Computed values

At the HSE level, HfNb3In2 [P1] (-2% biaxial strain in the (001) plane) shows a mean density of states in a window of roughly ±0.4 eV centred on EF of 0.522 states/eV per atom, a strain energy of 11.42 meV per atom and an average in-plane stress (tensile positive) of -4.731 GPa.
At the GGA-PBEsol level, Zr₄Ti₄Ag₃Au [I4mm] shows a mean density of states in a window of roughly ±0.4 eV centred on EF of 0.887 states/eV per atom.
According to GGA-PBEsol, Fe₃In₂B₂ [Cmmm] (opposite spins on successive (001) layers) has a mean density of states in a window of roughly ±0.4 eV centred on EF of 0.706 states/eV per atom, a maximum atom-resolved spin moment of 2.032 Bohr magnetons and an E − EFM (reference started ferromagnetic) of -0.01 meV per Fe atom.
According to GGA-PBEsol, YSb₂ [P4/nmm] has a mean density of states in a window of roughly ±0.4 eV centred on EF of 0.562 states/eV per atom, a Voigt–Reuss–Hill shear modulus of 17.50 GPa, an E_VRH of 48.38 GPa, a c11 of 102.8 GPa, a c12 of 68.21 GPa and a c13 of 40.50 GPa.
At the r²SCAN level, CrAsSiO [Pmmn] (moments aligned in the same direction) (remark: doubtful) shows a mean density of states in a window of roughly ±0.4 eV centred on EF of 0.218 states/eV per atom.
According to MVS, V₂Ta₃Nb₂C₇ [R3m] ([0001] axis strained uniaxially by +2.4%) has a mean density of states in a window of roughly ±0.4 eV centred on EF of 0.393 states/eV per atom.
According to GGA-PBEsol, Sc₂AsSb [R3̄m] has a mean density of states in a window of roughly ±0.4 eV centred on EF of 0.218 states/eV per atom and an energy relative to the P4/mmm ordering of -51.01 meV per atom.
According to r²SCAN, Ca2Sc3S6 [C2/m] has a mean density of states in a window of roughly ±0.4 eV centred on EF of 0.314 states/eV per atom, a Voigt–Reuss–Hill shear modulus of 45.98 GPa, an E_VRH of 112.2 GPa, a polycrystalline Poisson's ratio ν (Hill average) of 0.220, a longitudinal wave speed cL in a polycrystal of 6.688 km s⁻¹ and a transverse wave speed cT in a polycrystalline solid of 4.005 km s⁻¹.
According to GGA-PBEsol, La₂GaAl₂Sn [P6̄m2] (P6̄m2 atomic arrangement with 62% mixed pairs) has a mean density of states in a window of roughly ±0.4 eV centred on EF of 0.472 states/eV per atom and a ΔE relative to the P6̄m2 ordered structure (25% unlike pairs) of -18.32 meV per atom.
At the r2SCAN+D3(BJ) level, MoW₃Te₈ [P1̄] shows a mean density of states in a window of roughly ±0.4 eV centred on EF of 0.239 states/eV per atom and an energy relative to the Pm ordering of -0.197 meV per atom.
According to LDA, LiAgCu₄Ga₂S₈ [Amm2] ((010)-plane biaxial strain: +2%, cell clamped out of plane) has a mean density of states in a window of roughly ±0.4 eV centred on EF of 0.664 states/eV per atom.
At the MGGAC level, LaCu2AsP [Cmmm] shows a mean density of states in a window of roughly ±0.4 eV centred on EF of 0.355 states/eV per atom.